Computed values

adsorbate-free Mo (110) facet, surface Mo atom (bonded to 10 Mo, and to F of the adsorbate; level with the adsorbate-free surface's top heavy atom; one of 3 alike) beside adsorbed atomic F, surface coverage 0.89 nm⁻² / RPBE ΔSCF on r²SCAN+rVV10 geometries (remark: its lab check passed, but had no case like this) / Mo 3d5/2 core-level binding energy (CLBE, Fermi-level reference, aligned to one measured peak): 227.80 eV / ΔE_B(Mo 3d5/2) relative to the substrate line: -0.10 eV